With vdW-DF-C09, we obtain for GaAl5PSb4As in Pm (remark: doubtful: it includes the strain energy of another functional's geometry) an energy of mixing from GaAl5PAs5 and GaAl5PSb5 in the Pm structure of 8.993 meV/atom.